crystal, symmetry, system, method, density of states within about 0.4 eV of the Fermi energy [states/eV per atom]
orthorhombic Al3Zr2, "Fdd2, #43", -, r2SCAN, 0.534
Cr3Si-type PtTi3, -, -, v2-sregTM, 1.232
hexagonal ordered Pd2Te0.5S0.5, "P-6m2, #187", 1/1 superlattice, optPBE-vdW, 0.604
cubic ordered Mo0.5W0.5Cr2, "F-43m, #216", 1/1 superlattice, vdW-DF-cx, 1.322
tetragonal InCo2Mg, "P4/mmm, #123", -, TM, 1.008
HfZrGe2, Pmc21, 2 + 2 superlattice, HSE06, 0.225
monoclinic CuTiAu4, "C2/m, #12", 2/2 superlattice, PBEsol, 0.558
orthorhombic ordered Hf2CrZn0.5Cd0.5, "Pmmm, #47", 2/2 superlattice, r2SCAN+rVV10, 0.954
A15 AlMo3, -, -, HSE06, 0.367
BaCaAg4, Pmma, 2 + 2 superlattice, r2SCAN, 0.428
tetragonal ordered Cd0.5Hg0.5Se, "P4/mmm, #123", 1/1 superlattice, SCAN, 0.288
orthorhombic Pd2V5Nb5, "Pmmm, #47", 1/1 superlattice, AM05, 1.175